| formula | symmetry | system | theory | atomic volume [Å³/atom] |
|---|---|---|---|---|
| Nb2 Ru3 Ti1 | P-3m1 | - | PBEsol | 15.0 |
| C2 Ge1 Si1 | P-4m2 | -1% (100) biaxial strain | PBEsol | 10.9 |